{"compound": "AlV2O4", "space_group": "Fd-3m", "system": "bands: r2scan", "method": "constrained RPA (on r2SCAN's bands without spin)", "U_cRPA (frontier d bands) [eV]": 5.2, "JH (cRPA, frontier d bands) [eV]": 0.50, "U/W (cRPA, frontier d bands)": 1.74}